At the r2SCANh level, rock-salt BaSe (Fm-3m) shows a calculated least direct gap of 3.15 eV, a density of 4.90 g/cm³ and an energy above competing phases of -345 meV/atom. When it is measured, the smallest direct gap is 3.66 eV (NaCl structure, 2 K, at X) and the density is 5.02 g/cm³ (cubic, 298 K).
According to r2SCAN, Mg4NaAs3 (P4/mmm, No. 123) has a calculated band gap of 1.04 eV.
According to r2SCAN, Pd2ScB(21-30) (P6222, No. 180) has a surface energy of 1.85 J/m2.
At the r2SCAN level, Fe4Zr4Ge7 (I4/mmm, No. 139) shows a magnetisation μ0M in r2SCAN of 0.00 T.
At the r2SCAN+rVV10 level, K2P2S6(011) (Immm, No. 71) shows a surface energy of 0.19 J/m2.
At the HSE06 level, IrRa2O5 (Pnma, No. 62) shows a calculated band gap of 1.88 eV.
At the r2SCAN level, NiCeBC (P4/nmm, No. 129) shows a shear modulus of 78 GPa and a Young's modulus of 196 GPa.
At the HSE06 level, B4 MgSe shows a calculated least direct gap of 3.63 eV. In experiments on MgSe (zinc blende, F-43m), the band gap is 4.05 eV (300 K).
At the r2SCAN+U level, CrUO4 (Pbcn) shows a density of 8.02 g/cm³ and an energy above competing phases of -31 meV/atom.
According to r2SCAN, Ca5B3O9F (Cm, No. 8) has a formation energy of -3.23 eV/atom.
According to r2SCAN+rVV10, Sr2CN2F2 (P-3m1, No. 164) has a formation energy of -2.41 eV/atom.
According to r2SCAN+U, W2Li2O7 (P-1, No. 2) has a density of 6.03 g/cm³ and an energy above competing phases of -4 meV/atom.
At the r2SCAN level, cubic perovskite SrNbO3 (Pm-3m) shows a density of 5.76 g/cm³, an energy above competing phases of 4 meV/atom, a cohesive energy of 6.44 eV/atom and a states at Fermi level of 0.24 per eV per atom.
According to diffusion Monte Carlo on cohesion (with LDA's fixed nodes), Ca3NBr3 (P21/m, No. 11) has a cohesive energy by diffusion Monte Carlo of 3.99 eV per atom.
At the r2SCAN level, MnCo8 (I4/mmm) shows a shear modulus of 81 GPa and a Young's modulus of 214 GPa.
At the r2SCAN level, Zn2As2O7 (C2/m) shows a net magnetic moment of 0.00 μB/atom.